{"formula": "MoCp2Cl2 adsorbed on Mo(110) precovered with 9.1 NH per nm²", "case": "1.75 nm² cell", "xc": "RPBE//rev-vdW-DF2", "remark": "the same calculation in rev-vdW-DF2 missed its lab check on clean surfaces; the layer rearranges into a higher form than its reference, and a lower one may exist; an adsorbed state may be short-lived; the layer has a lower arrangement that the search missed", "adsorption energy E_ads (negative = bound) [eV]": 0.35}
{"formula": "antipolar orthorhombic (Pbca) Hf0.5Zr0.5O2 with Sr on 3.12% of the cation sites and compensating vacancies on 1.56% of the O sites", "case": "clamped to the polar phase's (001) plane at 0% biaxial strain, in its own lowest orientation, one quasi-random Zr16Hf15SrO63 cell", "xc": "PBEsol", "remark": "not checked against measurements", "shortest lattice parameter of the pseudocubic cell [Å]": 5.040, "pseudocubic lattice parameter bpc, with apc ≤ bpc ≤ cpc [Å]": 5.075, "longest pseudocubic lattice parameter [Å]": 5.253}
{"formula": "Mo_Ir at the Σ3 (112)[1-10] STGB in CsCl-type IrAl", "case": "one solute atom per 0.88 nm²", "xc": "r2SCAN", "remark": "not checked against measurements", "effect of solute on work of separation, per solute atom, Rice-Wang (positive = cohesion-enhancing, negative = embrittling), without solute rearrangement to other surface sites [eV]": 0.85, "ΔW_sep (solute at its as-cleaved surface site) [J/m²]": 0.16, "free-surface segregation energy ΔE_seg^FS in IrAl, relative to the solute on a substitutional bulk site, with the solute where cleavage leaves it (negative = segregation favored) [eV]": 1.00}
{"formula": "amorphous InGaZnO₄", "case": "In atom (neighbours O at 2.05, 2.06, 2.07 and 2.13 Å; nearest metal Ga at 3.17 Å; 2.19 Å from the defect) at an O vacancy (charge +2; the missing O was bonded to 3 In; nearest metals In at 2.1 Å, In at 2.2 Å, In at 2.4 Å, Ga at 3.2 Å and In at 3.3 Å)", "xc": "HSE06 on r2SCAN geometries", "remark": "such values missed their lab check, which had only other elements; a learned potential made the glass", "¹¹⁵In quadrupolar coupling constant C_Q [MHz]": -167, "EFG asymmetry parameter η": 0.69}